Relaxed structures from a DFT study of Zn substituting for Si at the (131) twin boundary in C54 TiSi2

They can include metastable forms and reference structures, such as a clean host or a free molecule. Learned potentials proposed many of the starting structures, and made any amorphous part.

A periodic cell (Si95Ti48Zn), relaxed in r2SCAN with the first 24 atoms held:
144
Lattice="6.2638 7.4844 0 -3.5063 7.4844 0 0 0 27.4326" pbc="T T T"
Ti 1.402 2.964 0.413
Si 0.336 5.353 0.404
Si -0.906 8.06 0.448
Si 3.979 8.061 0.448
Ti 2.78 10.448 0.413
Si 1.715 12.837 0.404
Si 0.205 0.773 0.925
Si 1.583 8.257 0.925
Ti -2.142 5.871 0.962
Ti 2.743 5.87 0.962
Si -1.057 3.393 1.124
Si 0.322 10.877 1.124
Si 1.327 4.375 25.55
Ti 0.109 6.912 25.626
Ti 4.994 6.912 25.626
Si 2.706 11.86 25.55
Si -0.995 9.371 25.68
Si 3.89 9.371 25.68
Si -2.344 6.435 25.895
Si 2.541 6.435 25.895
Si 0.037 1.687 26.008
Si 1.417 9.171 26.008
Ti -1.098 4.062 26.09
Ti 0.281 11.545 26.09
Ti 0.243 6.969 2.623
Ti 5.128 6.969 2.624
Si 1.445 4.497 2.731
Si -0.931 9.427 2.667
Si 3.955 9.428 2.667
Si 2.824 11.981 2.731
Ti 0.141 2.37 3.236
Si -1.006 4.826 3.233
Si 3.879 4.826 3.233
Ti 1.519 9.854 3.235
Si -2.205 7.362 3.298
Si 2.68 7.362 3.297
Ti 2.588 3.51 4.991
Si 1.41 5.985 4.967
Si 0.257 8.514 5.013
Si 5.142 8.513 5.015
Ti 3.968 10.993 4.991
Si 2.789 13.469 4.968
Ti -1.034 6.375 5.543
Ti 3.85 6.375 5.541
Si -2.19 8.847 5.512
Si 2.694 8.847 5.51
Si 0.146 3.894 5.576
Si 1.525 11.377 5.572
Si -1.135 2.489 7.218
Si 0.242 9.975 7.218
Si -2.302 5.026 7.297
Si 2.581 5.03 7.3
Ti -3.462 7.5 7.268
Ti 1.421 7.502 7.267
Ti 1.303 2.888 7.842
Si 0.137 5.37 7.81
Ti 2.684 10.37 7.837
Si 1.516 12.854 7.801
Si -1.024 7.896 7.871
Si 3.861 7.896 7.87
Ti -1.13 4.009 9.549
Si -2.293 6.491 9.529
Si 2.583 6.499 9.531
Ti 0.244 11.504 9.538
Si 0.016 1.531 9.576
Si 1.394 9.014 9.57
Si 1.31 4.406 10.14
Ti 5.028 6.873 10.137
Si -1.056 9.371 10.062
Si 3.825 9.363 10.06
Si 2.693 11.885 10.123
Ti 0.136 6.88 10.157
Si 0.061 3.052 11.914
Ti -2.269 8.024 11.887
Ti 2.612 8.061 11.928
Si 1.426 10.577 11.863
Si -1.132 5.603 11.983
Si 3.748 5.606 11.962
Si 0.165 8.53 12.197
Si 5.065 8.48 12.171
Si 1.336 5.792 12.293
Si 2.712 13.273 12.274
Ti 2.493 3.447 12.362
Ti 3.852 10.915 12.374
Ti -0.018 4.564 14.138
Si 2.453 9.642 14.139
Ti 1.374 12.035 14.13
Zn 1.098 2.083 14.174
Si 3.669 6.921 14.168
Si -1.188 6.964 14.182
Si 1.199 6.727 14.631
Ti 4.864 9.129 14.636
Si 2.573 14.27 14.576
Ti 0.112 9.133 14.678
Si 2.454 4.105 14.83
Si 3.823 11.615 14.832
Ti 2.517 8.019 16.336
Si -0.038 2.982 16.39
Si 3.694 5.548 16.368
Si -1.18 5.553 16.374
Ti -2.363 7.976 16.374
Si 1.331 10.506 16.453
Ti 1.247 5.125 16.947
Si -1.106 10.139 16.915
Si 3.785 10.155 16.926
Ti 2.63 12.629 16.943
Si 0.093 7.614 17.018
Si 4.96 7.628 16.996
Si -0.029 1.51 18.66
Ti -1.204 3.98 18.696
Si -2.38 6.463 18.727
Si 2.502 6.467 18.723
Si 1.351 8.995 18.678
Ti 0.17 11.466 18.702
Si 0.065 6.126 19.22
Si 4.949 6.13 19.217
Ti -1.092 8.602 19.243
Ti 3.795 8.604 19.247
Si 1.234 3.595 19.277
Si 2.617 11.086 19.278
Si 2.509 4.996 20.927
Si 3.889 12.481 20.93
Ti 1.331 7.468 20.982
Ti 6.215 7.467 20.981
Si 0.17 9.941 21.01
Si 5.056 9.942 21.008
Si 1.238 2.113 21.508
Ti 0.07 4.597 21.544
Si 2.616 9.598 21.511
Ti 1.449 12.084 21.542
Si -1.11 7.076 21.578
Si 3.775 7.074 21.577
Ti 2.506 3.462 23.242
Si 0.16 8.467 23.244
Si 5.044 8.468 23.242
Ti 3.885 10.947 23.241
Si 1.356 5.951 23.274
Si 2.734 13.435 23.275
Si 0.061 3.076 23.834
Si -1.078 5.592 23.771
Si 3.807 5.591 23.771
Si 1.44 10.56 23.834
Ti -2.277 8.089 23.864
Ti 2.608 8.088 23.865

A slab (Si95Ti48Zn), relaxed in r2SCAN with the first 24 atoms held:
144
Lattice="6.2638 7.4844 0 -3.5063 7.4844 0 0 0 38.73" pbc="T T F"
Si 1.315 4.378 17.936
Si 2.694 11.862 17.936
Ti 0.093 6.913 18.009
Ti 4.978 6.913 18.009
Si -1.007 9.375 18.069
Si 3.877 9.375 18.069
Si -2.359 6.437 18.291
Si 2.526 6.437 18.291
Si 0.026 1.689 18.4
Si 1.405 9.173 18.4
Ti -1.11 4.064 18.481
Ti 0.269 11.548 18.481
Ti 1.395 2.971 20.236
Si 0.334 5.364 20.227
Ti 2.774 10.455 20.236
Si 1.713 12.848 20.227
Si -0.907 8.068 20.274
Si 3.978 8.069 20.274
Si 0.205 0.783 20.758
Ti -2.143 5.876 20.789
Ti 2.742 5.876 20.789
Si 1.584 8.267 20.758
Si -1.062 3.403 20.951
Si 0.317 10.887 20.951
Si 1.092 1.937 6.495
Ti -0.034 4.476 6.538
Si -1.267 6.989 6.533
Si 3.617 6.989 6.533
Si 2.471 9.421 6.495
Ti 1.345 11.96 6.538
Si 1.172 6.691 7.026
Si 2.551 14.176 7.026
Si 2.394 4.012 7.105
Ti 0.053 9.142 7.096
Ti 4.938 9.142 7.096
Si 3.773 11.496 7.105
Si -1.223 5.549 8.694
Si 3.662 5.549 8.694
Si -0.027 2.968 8.813
Ti -2.409 7.976 8.79
Ti 2.476 7.976 8.79
Si 1.352 10.453 8.813
Ti 1.215 5.13 9.306
Si -1.108 10.135 9.293
Si 3.777 10.135 9.293
Ti 2.594 12.615 9.306
Si 0.037 7.598 9.369
Si 4.922 7.598 9.369
Si -0.063 1.495 11.052
Ti -1.227 3.973 11.074
Si -2.404 6.454 11.095
Si 2.481 6.454 11.096
Si 1.316 8.98 11.052
Ti 0.151 11.458 11.074
Si 0.042 6.115 11.611
Si 4.927 6.115 11.611
Ti -1.122 8.592 11.649
Ti 3.763 8.592 11.649
Si 1.215 3.589 11.653
Si 2.593 11.073 11.653
Si 2.49 4.988 13.308
Si 3.868 12.472 13.308
Ti 1.314 7.462 13.361
Ti 6.199 7.462 13.361
Si 0.149 9.936 13.394
Si 5.035 9.936 13.394
Si 1.216 2.11 13.899
Ti 0.05 4.591 13.93
Si 2.595 9.595 13.899
Ti 1.429 12.076 13.931
Si -1.128 7.067 13.966
Si 3.757 7.067 13.966
Ti 2.49 3.461 15.626
Si 0.143 8.467 15.631
Si 5.027 8.467 15.631
Ti 3.869 10.945 15.626
Si 1.339 5.949 15.657
Si 2.718 13.433 15.657
Si 0.044 3.076 16.224
Si -1.095 5.59 16.16
Si 3.79 5.591 16.16
Si 1.423 10.56 16.224
Ti -2.293 8.087 16.256
Ti 2.592 8.087 16.256
Ti 0.247 6.983 22.457
Ti 5.131 6.983 22.452
Si -0.93 9.444 22.5
Si 3.954 9.442 22.497
Si 1.447 4.513 22.567
Si 2.824 11.996 22.564
Ti 0.141 2.383 23.061
Si -1.003 4.84 23.061
Si 3.883 4.841 23.062
Si -2.202 7.377 23.12
Si 2.684 7.375 23.125
Ti 1.521 9.867 23.064
Ti 2.594 3.525 24.822
Si 1.422 5.993 24.794
Si 0.263 8.532 24.844
Si 5.15 8.526 24.838
Ti 3.972 11.007 24.821
Si 2.799 13.479 24.79
Si -2.183 8.866 25.338
Si 2.704 8.862 25.343
Si 0.153 3.909 25.411
Ti -1.021 6.395 25.37
Ti 3.863 6.392 25.381
Si 1.532 11.394 25.411
Si -1.114 2.508 27.068
Si -2.293 5.048 27.113
Si 2.594 5.052 27.133
Ti -3.458 7.521 27.081
Ti 1.429 7.522 27.091
Si 0.263 10.001 27.074
Si 0.151 5.392 27.637
Si 1.525 12.872 27.641
Ti 1.329 2.91 27.665
Si -1.019 7.915 27.683
Si 3.867 7.903 27.699
Ti 2.713 10.391 27.654
Si 0.073 1.564 29.433
Ti -1.108 4.046 29.398
Si -2.302 6.525 29.358
Si 2.576 6.532 29.43
Si 1.454 9.061 29.44
Ti 0.263 11.54 29.433
Ti 0.116 6.919 29.941
Si -0.976 9.379 29.908
Si 3.921 9.388 29.91
Si 1.327 4.457 30.017
Ti 5.025 6.901 29.965
Si 2.718 11.962 30.011
Si -1.19 5.537 31.625
Si 1.471 10.433 31.59
Si 0.103 3.011 31.697
Si 3.76 5.566 31.738
Ti -2.223 8.057 31.655
Ti 2.689 8.134 31.663
Ti 2.574 3.327 32.18
Si 5.107 8.395 32.243
Ti 3.906 10.874 32.178
Si 2.673 13.425 32.191
Zn 1.234 5.946 32.287
Si 0.225 8.381 32.28

A slab (Si95Ti48Zn), relaxed in r2SCAN with the first 24 atoms held:
144
Lattice="6.2638 7.4844 0 -3.5063 7.4844 0 0 0 38.73" pbc="T T F"
Si 1.315 4.378 17.936
Si 2.694 11.862 17.936
Ti 0.093 6.913 18.009
Ti 4.978 6.913 18.009
Si -1.007 9.375 18.069
Si 3.877 9.375 18.069
Si -2.359 6.437 18.291
Si 2.526 6.437 18.291
Si 0.026 1.689 18.4
Si 1.405 9.173 18.4
Ti -1.11 4.064 18.481
Ti 0.269 11.548 18.481
Ti 1.395 2.971 20.236
Si 0.334 5.364 20.227
Ti 2.774 10.455 20.236
Si 1.713 12.848 20.227
Si -0.907 8.068 20.274
Si 3.978 8.069 20.274
Si 0.205 0.783 20.758
Ti -2.143 5.876 20.789
Ti 2.742 5.876 20.789
Si 1.584 8.267 20.758
Si -1.062 3.403 20.951
Si 0.317 10.887 20.951
Si 1.093 1.936 6.495
Ti -0.034 4.476 6.539
Si -1.267 6.989 6.534
Si 3.618 6.989 6.534
Si 2.472 9.42 6.495
Ti 1.345 11.96 6.539
Si 1.173 6.691 7.026
Si 2.552 14.175 7.027
Si 2.394 4.011 7.105
Ti 0.053 9.141 7.096
Ti 4.938 9.141 7.096
Si 3.773 11.496 7.105
Si -1.223 5.549 8.695
Si 3.662 5.548 8.695
Si -0.027 2.968 8.813
Ti -2.409 7.976 8.791
Ti 2.476 7.976 8.791
Si 1.352 10.452 8.813
Ti 1.216 5.13 9.306
Si -1.108 10.135 9.293
Si 3.777 10.135 9.293
Ti 2.594 12.614 9.306
Si 0.038 7.598 9.37
Si 4.923 7.598 9.37
Si -0.063 1.495 11.052
Ti -1.227 3.973 11.074
Si -2.404 6.454 11.096
Si 2.482 6.454 11.096
Si 1.316 8.979 11.052
Ti 0.152 11.458 11.074
Si 0.042 6.115 11.611
Si 4.927 6.115 11.611
Ti -1.122 8.591 11.649
Ti 3.763 8.591 11.649
Si 1.215 3.588 11.654
Si 2.594 11.073 11.654
Si 2.49 4.988 13.308
Si 3.868 12.472 13.308
Ti 1.314 7.462 13.361
Ti 6.199 7.462 13.361
Si 0.15 9.936 13.394
Si 5.035 9.936 13.394
Si 1.216 2.11 13.899
Ti 0.051 4.591 13.931
Si 2.595 9.594 13.899
Ti 1.429 12.076 13.931
Si -1.127 7.067 13.966
Si 3.758 7.067 13.966
Ti 2.49 3.461 15.626
Si 0.143 8.467 15.631
Si 5.027 8.467 15.632
Ti 3.869 10.945 15.626
Si 1.339 5.949 15.657
Si 2.718 13.433 15.658
Si 0.044 3.076 16.224
Si -1.095 5.59 16.16
Si 3.79 5.59 16.16
Si 1.423 10.56 16.224
Ti -2.293 8.087 16.256
Ti 2.592 8.087 16.256
Ti 0.246 6.983 22.454
Ti 5.131 6.984 22.455
Si -0.931 9.443 22.498
Si 3.953 9.443 22.499
Si 1.446 4.512 22.566
Si 2.824 11.996 22.564
Ti 0.14 2.383 23.061
Si -1.003 4.841 23.062
Si 3.883 4.841 23.063
Si -2.203 7.375 23.122
Si 2.682 7.377 23.125
Ti 1.519 9.867 23.062
Ti 2.594 3.523 24.822
Si 1.421 5.994 24.795
Si 0.265 8.526 24.839
Si 5.148 8.534 24.843
Ti 3.97 11.01 24.823
Si 2.797 13.479 24.792
Si -2.181 8.863 25.334
Si 2.701 8.866 25.349
Si 0.152 3.91 25.411
Ti -1.023 6.39 25.375
Ti 3.862 6.396 25.378
Si 1.529 11.396 25.414
Si -1.124 2.517 27.071
Si -2.297 5.05 27.127
Si 2.592 5.051 27.129
Ti -3.461 7.525 27.078
Ti 1.43 7.516 27.094
Si 0.264 9.99 27.065
Si 0.146 5.38 27.642
Si 1.528 12.878 27.643
Ti 1.332 2.91 27.652
Si -1.018 7.906 27.675
Si 3.865 7.915 27.709
Ti 2.7 10.398 27.673
Si 0.053 1.593 29.413
Ti -1.141 4.075 29.444
Si -2.297 6.545 29.369
Si 2.612 6.502 29.43
Ti 0.255 11.516 29.394
Si 1.439 9.063 29.455
Ti 0.148 6.893 29.932
Ti 5.046 6.936 29.943
Si -0.989 9.376 29.895
Si 3.895 9.381 29.932
Si 1.332 4.448 30.05
Si 2.664 12 30.076
Si 0.006 2.935 31.613
Ti -2.272 8.114 31.624
Ti 2.595 8.098 31.673
Si 1.381 10.483 31.65
Si -1.142 5.65 31.759
Zn 3.811 5.525 31.877
Ti 2.424 3.274 32.219
Si 1.255 5.893 32.172
Si 0.141 8.316 32.241
Ti 3.862 10.891 32.193
Si 2.741 13.479 32.232
Si 5.022 8.283 32.27

A slab (Si95Ti48Zn), relaxed in r2SCAN with the first 24 atoms held:
144
Lattice="6.2638 7.4844 0 -3.5063 7.4844 0 0 0 38.73" pbc="T T F"
Si 1.315 4.378 17.936
Si 2.694 11.862 17.936
Ti 0.093 6.913 18.009
Ti 4.978 6.913 18.009
Si -1.007 9.375 18.069
Si 3.877 9.375 18.069
Si -2.359 6.437 18.291
Si 2.526 6.437 18.291
Si 0.026 1.689 18.4
Si 1.405 9.173 18.4
Ti -1.11 4.064 18.481
Ti 0.269 11.548 18.481
Ti 1.395 2.971 20.236
Si 0.334 5.364 20.227
Ti 2.774 10.455 20.236
Si 1.713 12.848 20.227
Si -0.907 8.068 20.274
Si 3.978 8.069 20.274
Si 0.205 0.783 20.758
Ti -2.143 5.876 20.789
Ti 2.742 5.876 20.789
Si 1.584 8.267 20.758
Si -1.062 3.403 20.951
Si 0.317 10.887 20.951
Si 1.092 1.937 6.495
Ti -0.034 4.477 6.538
Si -1.268 6.99 6.533
Si 3.617 6.99 6.533
Si 2.471 9.421 6.495
Ti 1.345 11.961 6.538
Si 1.172 6.692 7.026
Si 2.551 14.177 7.026
Si 2.394 4.012 7.105
Ti 0.053 9.142 7.096
Ti 4.938 9.142 7.096
Si 3.773 11.497 7.105
Si -1.224 5.55 8.695
Si 3.661 5.55 8.695
Si -0.027 2.969 8.813
Ti -2.409 7.977 8.79
Ti 2.475 7.977 8.79
Si 1.352 10.453 8.813
Ti 1.215 5.131 9.306
Si -1.108 10.135 9.293
Si 3.777 10.135 9.293
Ti 2.594 12.615 9.306
Si 0.037 7.599 9.369
Si 4.922 7.599 9.369
Si -0.063 1.496 11.052
Ti -1.228 3.974 11.074
Si -2.404 6.455 11.095
Si 2.481 6.455 11.095
Si 1.316 8.98 11.052
Ti 0.151 11.458 11.074
Si 0.041 6.116 11.611
Si 4.926 6.116 11.611
Ti -1.122 8.592 11.649
Ti 3.763 8.592 11.649
Si 1.215 3.589 11.653
Si 2.593 11.074 11.653
Si 2.49 4.988 13.308
Si 3.868 12.473 13.308
Ti 1.314 7.462 13.361
Ti 6.199 7.462 13.361
Si 0.149 9.936 13.394
Si 5.034 9.936 13.394
Si 1.216 2.11 13.899
Ti 0.05 4.592 13.93
Si 2.595 9.595 13.899
Ti 1.429 12.076 13.93
Si -1.128 7.068 13.966
Si 3.757 7.068 13.966
Ti 2.49 3.461 15.626
Si 0.142 8.468 15.631
Si 5.027 8.468 15.631
Ti 3.869 10.946 15.626
Si 1.339 5.949 15.658
Si 2.717 13.434 15.658
Si 0.044 3.076 16.224
Si -1.095 5.591 16.16
Si 3.79 5.591 16.16
Si 1.422 10.56 16.224
Ti -2.293 8.088 16.256
Ti 2.591 8.088 16.256
Ti 0.246 6.984 22.456
Ti 5.131 6.983 22.455
Si -0.931 9.443 22.499
Si 3.953 9.443 22.499
Si 1.446 4.512 22.566
Si 2.824 11.995 22.564
Ti 0.141 2.383 23.06
Si -1.003 4.841 23.063
Si 3.883 4.841 23.063
Si -2.203 7.375 23.123
Si 2.682 7.375 23.123
Ti 1.519 9.867 23.061
Ti 2.592 3.526 24.823
Si 1.42 5.994 24.794
Si 0.264 8.53 24.843
Si 5.149 8.529 24.839
Ti 3.97 11.009 24.822
Si 2.797 13.476 24.791
Si -2.181 8.866 25.341
Si 2.704 8.863 25.341
Si 0.15 3.911 25.412
Ti -1.025 6.393 25.377
Ti 3.862 6.393 25.377
Si 1.528 11.392 25.413
Si -1.118 2.519 27.072
Si -2.295 5.045 27.126
Si 2.591 5.047 27.13
Ti -3.459 7.523 27.077
Ti 1.427 7.527 27.092
Si 0.257 10.001 27.071
Si 0.153 5.387 27.634
Si 1.525 12.872 27.645
Ti 1.33 2.904 27.663
Si -1.019 7.919 27.693
Si 3.868 7.912 27.689
Ti 2.7 10.384 27.66
Si 0.061 1.585 29.428
Ti -1.111 4.075 29.419
Si -2.3 6.534 29.354
Si 2.589 6.536 29.379
Ti 0.252 11.535 29.428
Si 1.434 9.055 29.465
Ti 0.136 6.9 29.941
Si 3.909 9.41 29.921
Ti 5.03 6.913 29.955
Si -0.992 9.367 29.96
Si 2.707 11.963 30.036
Si 1.324 4.503 30.079
Si 0.051 2.953 31.6
Ti 2.654 8.096 31.64
Si 1.458 10.439 31.573
Si -1.173 5.617 31.691
Si 3.72 5.6 31.689
Ti -2.345 8.071 31.661
Ti 2.504 3.406 32.212
Si 5.02 8.365 32.244
Ti 3.9 10.903 32.201
Si 2.632 13.384 32.202
Si 1.284 5.99 32.262
Zn 0.109 8.325 32.539
